Simulation summary

compound  symmetry  case  functional  remark  energy of formation [eV]
monoclinic ordered InTe0.375Se0.25S0.375  Cm  neutral indium-on-tellurium antisite (InTe) (site 1 of 3), relative to the pure elements, supercell of 48 atoms  HSE06  doubtful: it includes the strain energy of another functional's geometry  0.33
trigonal Sn2Pt3S3Se7  P3m1  neutral selenium vacancy (VSe) (site 3 of 7), relative to the pure elements, supercell of 45 atoms  rVV10  -  0.95
CdAl2SnO6  P-3m1  neutral O vacancy (next to 3 Al), 30-atom cell, from the pure elements  LDA  -  6.31
tetragonal NaCd2GaO4  I-42m  neutral oxygen vacancy (VO), relative to the pure elements, supercell of 40 atoms  SevenNet-l3i5 (machine-learned potential)  -  3.47
tetragonal W4IrCuAl10  P4/mmm  neutral copper-on-tungsten antisite (CuW) (site 2 of 3), relative to the pure elements, supercell of 32 atoms  r2SCAN  -  -0.24
monoclinic Sc6InS4  P21/m  neutral indium self-interstitial (In_{i}), relative to the pure elements, supercell of 44 atoms  r²SCAN+D3(BJ)  doubtful: it includes the strain energy of another functional's geometry  3.20
trigonal SrLaAg2Ge2  P-3m1  neutral lanthanum self-interstitial (La_{i}), relative to the pure elements, supercell of 24 atoms  PBEsol  -  0.80
Na2SVO4F3  P-1  neutral O vacancy (site 4 of 4), 44-atom cell, from the pure elements  PBEsol  -  2.73
trigonal ordered WS0.5Se1.5  P3m1  neutral selenium-on-sulfur antisite (SeS) (site 2 of 2), relative to the pure elements, supercell of 48 atoms  PET-OMat-S (machine-learned potential)  doubtful: it includes the strain energy of another functional's geometry  0.42
MgCd5S2Te4  P1  neutral Mg-on-Cd antisite (site 3 of 5), 24-atom cell, from the pure elements  optB86b-vdW  doubtful: it includes the strain energy of another functional's geometry  -1.19
trigonal Ga5AlP3As3  P3m1  neutral arsenic vacancy (VAs) (site 1 of 3), relative to the pure elements, supercell of 36 atoms  MACE-MPA-0 (machine-learned potential)  -  2.55
tetragonal Cd2ZnSeTe2  I-4m2  neutral tellurium-on-selenium antisite (TeSe), relative to the pure elements, supercell of 30 atoms  SCAN  doubtful: it includes the strain energy of another functional's geometry  0.41